Compound & Space group & Case & Theory & Remark & Calculated E$_{gap}$ [eV] & measured \\
\hline
(100)-oriented Ga$_{5}$NAs$_{4}$ surface & Imm2 & 7.7 Å film & LDA & - & 1.2 & - \\
CdZnS$_{2}$ & - & slab cut parallel to the (110) plane, about 10 Å thick ({21-30} on the underlying hexagonal axes), with Se for the outermost S & HISS & - & 2.9 & - \\
layered perovskite distrontium ruthenate & I4/mmm & - & HSE06 & - & 0.0 & - \\
Ta$_{8}$VMo$_{3}$ & I4mm & - & HISS & - & 0.0 & - \\
ZrTiPd$_{2}$ & P4/mmm & - & HSEsol & - & 0.0 & - \\
Ti$_{3}$TaCo$_{4}$Si$_{4}$ & Pmm2 & - & HSE06 & - & 0.0 & - \\
WMo2AlN4 & P3m1 & (11-20) surface, 7.4 Å film & TM & doubtful: a missing or small moment may come from starting with too little spin, or none & 0.0 & - \\
MgPdAuZn & - & slab cut parallel to the (110) plane, about 13 Å thick, with Ag for the outermost Au & r²SCAN & - & 0.0 & - \\
MgSn$_{2}$Pb$_{2}$Se$_{5}$ & Cm & - & r2SCAN+rVV10 & - & 0.5 & - \\
(001)-oriented Ti$_{5}$Nb$_{2}$ surface & C2/c & 8.0 Å film & HSE06 & - & 0.0 & - \\
Zr$_{2}$WGe$_{2}$ & P4/mbm & - & HSE06 & - & 0.0 & - \\
Ti4CuGa5 & P4/m & - & GAM & - & 0.0 & - \\
(11$\bar{2}$0)-oriented Nb$_{2}$BAs surface & P6$_{3}$/mmc & 8.4 Å film & HSE06 & - & 0.0 & - \\
La3Co2Ni4 & C2/m & (010) surface, 5.9 Å film & r2SCAN+rVV10 & - & 0.0 & - \\
FrNa2P & Pmmn & (100) surface, 5.0 Å film & HSE06 & - & 0.6 & - \\
Zn2In2S5 & R3m & sheet, 2 layers & vdW-DF-cx & - & 0.0 & bulk Zn2In2S5 (IIIa, R3m): band gap = 2.65 eV (77 K, direct, E perpendicular to c, reflection) \\
Pd$_{5}$Au & Cmmm & - & r²SCAN & - & 0.0 & - \\
(10$\bar{1}$0)-oriented AgCuAl$_{3}$ surface & P$\bar{3}$m1 & 11.0 Å film & r²SCAN & - & 0.0 & - \\
MgSc$_{2}$MnO$_{6}$ & R$\bar{3}$ & - & LDA & - & 1.8 & - \\
(110)-oriented NbPdGa surface & I4mm & 8.2 Å film & HSE06 & - & 0.0 & - \\
(001)-oriented TiNb$_{2}$Ru$_{6}$Al$_{3}$ surface & Immm & 12.9 Å film & HSE12s & - & 0.0 & - \\
Pd$_{2}$Se$_{3}$ & Cmcm & free-standing 2D crystal, 1 layer & evGW0@r2SCAN & - & 1.5 & - \\
(001)-oriented KAu$_{3}$Sn$_{3}$ surface & Pmmn & 9.3 Å film & HSE06 & - & 0.0 & - \\
Cu2CdGeS3Se & Cm & (010) surface, 7.8 Å film & r2SCAN+rVV10 & - & 1.6 & - \\